[PBEsol] Y2In (P6_3/mmc): average DOS within approximately ±0.2 eV of the Fermi level = 1.310 states/eV per atom
[LDA] Ni3Ga2Sb2 (001) (C2/m), film thickness 15.4 Å: average DOS within approximately ±0.2 eV of the Fermi level = 0.424 states/eV per atom
[SCAN] rock-salt TaC (Fm-3m): average DOS within approximately ±0.2 eV of the Fermi level = 0.306 states/eV per atom, average Fermi velocity = 9.910 10⁵ m/s
[PBE+D3(BJ)] PdAs2 (I4/mmm), 2D form, 1 layer thick (remark: doubtful): average DOS within approximately ±0.2 eV of the Fermi level = 0.202 states/eV per atom